Simulation summary

| Compound | Space group | System | Method | Remark | Result |
|---|---|---|---|---|---|
| Y2NiAl4Si2 | C2/m | Pd substituting for Ni, 1 in 4 | DFT (LDA) | - | density of electronic states g(E) within roughly 0.4 eV on either side of the Fermi level 0.341 states/eV per atom |
| SrFeN2 | - | film, in (110) orientation,, film thickness ~9 Å, plane indexed on the ordered lattice, As replacing the outermost N atoms | DFT-HSE06 | - | calculated bandgap 0.00 eV |
| La2Ru2Ga | C2/c, #15 | - | DFT-r2SCAN | - | average volume per atom 22.1 Å³ per atom |
| Au4Ag3Sn2(100) | C2/m, #12 | film thickness 4.4 Å | SG4 | doubtful | density of electronic states g(E) within roughly 0.2 eV on either side of the Fermi level 0.513 states/eV per atom |